Calculated properties

According to DFT-HSE06, CsRbP2O5 in P1 has a calculated band gap Eg of 5.72 eV. According to PET-OMat-S (machine-learned potential), VCo2 in No. 71 (using the VPt2 cell parameters) has a modulus of rigidity (Hill average) of 43.06 GPa, a Hill-averaged Young's modulus of 112.7 GPa, a νH of 0.309, an aggregate compressional wave velocity VP of 4.951 km s⁻¹, an aggregate shear-wave velocity VS of 2.603 km s⁻¹ and a Debye temperature from elastic constants of 353.7 K. According to HISS+SOC, V5RuSi2 in No. 115 has a density of electronic states g(E) within roughly 0.2 eV on either side of the Fermi level of 0.336 states/eV per atom. In experiments on HgSe (F-43m), the band gap is 0.0 eV (zero-gap material). At the DFT-r2SCAN level, mercury selenide (HgSe) in No. 217 shows a calculated band gap Eg of 0.00 eV. According to DFT-PBEsol, PtAg2CuAl4 in No. 156 has a density of electronic states g(E) within roughly 0.2 eV on either side of the Fermi level of 0.186 states/eV per atom. At the r2SCAN+rVV10 level, Hf8SiC3 in No. 166 shows a density of electronic states g(E) within roughly 0.4 eV on either side of the Fermi level of 0.452 states/eV per atom. According to PET-MAD-S 1.6 (machine-learned potential), Au7Al in No. 2 (remark: doubtful) has a formation energy per atom of -0.09 eV per atom. According to DFT-PBEsol, CaTa2Sb2O11 in No. 8 has a formation energy per atom of -2.21 eV per atom. At the AM05 level, ZrNb2VN4 in No. 10 (ferromagnetic) shows a magnetization M of 0.11 μB/atom. At the evGW@r2SCAN level, CdCoC4N4Se4 in No. 82 shows a calculated band gap Eg of 4.75 eV. At the vdW-DF2 level, Mn2IrCo2CuAl2 in No. 115 (P-4m2 ordering, 67% unlike pairs) shows a density of electronic states g(E) within roughly 0.4 eV on either side of the Fermi level of 0.626 states/eV per atom, a spin polarization near the Fermi level of 28.17 % and a maximum atom-resolved spin moment of 2.896 μ_B. At the DFT-PBEsol level, HgMnSeTe in No. 156 shows a density of electronic states g(E) within roughly 0.2 eV on either side of the Fermi level of 0.200 states/eV per atom, a spin polarization near the Fermi level of -58.06 % and a maximum atom-resolved spin moment of 4.326 μ_B.